First-principles data

Within DFT (r2SCAN), a self-trapped hole polaron in Au3SbS3 in R3c (remark: no self-trapped carrier was found) is found to have a trapping energy of 0.00 eV.
Interstitial Cd (Cd_i) in MgCdTe2 in I-42d was studied in hybrid DFT (HSE06) (remark: further charges may be stable), where its transition level above valence band (+2/+1) equals 1.55 eV, its transition level below conduction band (+2/+1) equals 0.90 eV, its transition level above valence band (+1/0) equals 1.68 eV and its transition level below conduction band (+1/0) equals 0.77 eV.
An In-on-Zn antisite defect (InZn) in Ag2ZnIn2S5 in Cm (growth conditions most conducive to defect formation) was studied in r2SCAN with HSE06 band edges, where its formation energy with Fermi level at valence band top (charge +1) equals -0.61 eV and its formation energy with Fermi level at valence band top (charge 0) equals 0.61 eV.
Interstitial H (H_i) in CsTmS2 in R-3m was studied in DD-RSH-CAM (remark: 4f levels left out), where its transition level above valence band (+1/-1) equals 2.53 eV and its transition level below conduction band (+1/-1) equals 1.15 eV.
An O–F defect pair (O_F–F_i) in fluorite calcium fluoride was studied in PBE0 (remark: O_F–F_i(+1) has rearranged away from the named sites), where its transition level above valence band (+1/0) equals 2.07 eV.
A random solid solution of Sc0.5In0.5NbO4 in P2/c was studied in hybrid DFT (HSE06), where its gaps to the conduction edge at other points (near k = (0.44, 0, 0.47)) equals 5.31 eV, its gaps to the conduction edge at other points (near k = (0.49, 0.5, 0.25)) equals 5.40 eV, its gaps to the conduction edge at other points (near k = (0.37, 0, 0.05)) equals 5.44 eV, its gaps to the conduction edge at other points (near k = (0.49, 0.31, 0.03)) equals 5.45 eV and its gaps to the conduction edge at other points (zone-boundary point k = (0.5, 0, 0)) equals 5.49 eV.
An O vacancy defect (Va_O) in LaV2O6(IO3) in Pbcm (crystallographic site 4d, (x, y, z) = (0.48, 1.0, 0.25)) was studied in r2SCAN with HSE06 band edges, where its transition level above valence band (+2/+1) equals 1.71 eV, its transition level below conduction band (+2/+1) equals 2.24 eV, its transition level above valence band (+1/0) equals 1.98 eV, its transition level below conduction band (+1/0) equals 1.98 eV, its transition level above valence band (0/-1) equals 3.23 eV and its transition level below conduction band (0/-1) equals 0.72 eV.
Within hybrid DFT (HSE06), vacancy-assisted diffusion of substitutional F on O sites in monoclinic hafnium oxide (+3 charge state) (remark: The guest and the vacancy have formal charges of one sign, so they may repel, and be kept together only by the definition; this method missed its lab check) is found to have a migration barrier (within the (1 0 0) plane) of 1.46 eV.
kotoite-type cobalt orthoborate was studied in r2SCAN+U, where its nearest neighbours (B–O) equals 1.37 Å and its nearest neighbours (Co–O) equals 2.07 Å.
A (001)-oriented surface of CFTSe in I-42m (outermost layer a half-occupied layer of Cu, subsurface 2 Se, from the bulk band edges) was studied in hybrid DFT (HSE06), where its electron affinity equals 4.33 eV.
A (111)-oriented surface of Ru2FeAl in Fm-3m (outermost layer Al, subsurface Ru) was studied in DFT (r2SCAN), where its work function equals 4.55 eV.
Al on Si's site next to a vacancy of Si in 4H-SiC in P63mc was studied in hybrid DFT (HSE06) (remark: Al_Si–v_Si(0) can rearrange into a lower defect; Al_Si–v_Si can rearrange into a lower defect), where its net spin moment (charge 0) equals 1 μB.
Within DFT (r2SCAN), a (010)-oriented surface of Ca5Ga6O14 in Cmc2_1 (outermost layer 2 O (out of CaO2), subsurface O, a half-occupied layer of Ga, Ca (out of CaO2) and 2 O, from the bulk band edges) is found to have an ionization energy of 6.57 eV.
Within hybrid DFT (HSE06), a (100)-oriented surface of AsPO4 in Pnma (outermost layer O (out of PO), subsurface P (out of PO) and 2 O, from the bulk band edges) is found to have an ionization energy of 10.37 eV.
Within DFT (r2SCAN), a (001)-oriented surface of LaIrAs in I4_1md (outermost layer a half-occupied layer of La, subsurface As) is found to have a work function of 2.40 eV.
Within DFT (r2SCAN), a dilute Al impurity in titanium monosulfide in P-6m2 (remark: it replaces Ti) is found to have a heat of solution at saturation of 1.72 eV and a change of volume of 1.4 Å³ per solute atom.